Computed values

compound	symmetry	case	theory	remark	principal ²⁷Al hyperfine value (smallest in size) [MHz]	principal ²⁷Al hyperfine value (middle in size) [MHz]	principal ²⁷Al hyperfine value (largest in size) [MHz]
θ-Al2O3	C2/m	Ga on Al's site next to Mg on Al's site, charge +1, spin 1, on the Al site with 4 O at a mean 1.77 Å and the Al site with 6 O at a mean 1.93 Å, about C1 symmetry, nucleus: Al with 4 O at 1.73 to 1.83 Å, 1.83 Å from the atom with the most spin	HSE	the isotropic part lacks core polarization	-10.0	-11.7	-12.1
wurtzite AlN	P6₃mc	mercury substitutional on aluminum, charge +1, spin 1, about Cs symmetry, nucleus: Al with 4 N at 1.88 to 1.90 Å, 1.9 Å from the atom with the most spin	HSE	the isotropic part lacks core polarization	-8.62	-9.72	-10.1